Simulation summary

Formula	Symmetry	Theory	Valence-band separation E$_{v1}$ − E$_{v2}$ [eV]
Rb$_4$Sr$_3$UO$_8$	R$\bar{3}$m	DFT-r2SCAN	0.00